| Crystal | Case | expt. | Method | Calculated Eg [eV] |
|---|---|---|---|---|
| hexagonal lanthanum oxide | +2.4% shear, axes [0001] and [1-100] | unstrained La2O3 (P-3m1): band gap = 6.0 eV (indirect, approximate) | HSE06 | 5.29 |